Simulation summary

At the r²SCAN level, BaHfP2O8 (P-3, no. 147) shows a magnitude of CQ(Hf) of 936 MHz, a highest Hf NQR frequency of 201 MHz, a Vzz at the P nucleus of -3.11 ×10²¹ V/m² and an EFG asymmetry parameter η at the P site of 0.00. According to r²SCAN, Ga3Pd2Sr (P6/mmm, no. 191) has a L* value of 79, an a* (CIELAB colour) of 7, a CIE 1976 b* coordinate of 10 and a CIELAB chroma C* of 12.